{"compound": "bare Rh(111) slab", "system": "surface Rh atom (bonded to 9 Rh, and to C of the adsorbate; 0.1 Å above the adsorbate-free surface's top heavy atom; one of 2 alike) beside intact adsorbed benzotriazole, θ = 1.01 nm⁻²", "method": "RPBE ΔSCF on r2SCAN+rVV10 geometries", "remark": "its lab check passed, but had no case like this", "BE(Rh 3d5/2) relative to the Fermi edge with single-line experimental calibration [eV]": 306.92, "Rh 3d5/2 core-level shift with respect to the substrate line [eV]": -0.30}